compound & symmetry & method & magnetic moment per atom [μ_B/atom] \\
\hline
orthorhombic HfCaO₃ & Pnma & r2SCANh & 0.00 \\
In₃AgSb₂Te₂ & P4̄m2 & r2SCANh & 0.00 \\
Pb₃Zr₅Si & P6₃/mcm & r²SCAN & 0.00 \\
AlSiO₃ & P3̄1m & r2SCAN0 & 0.00 \\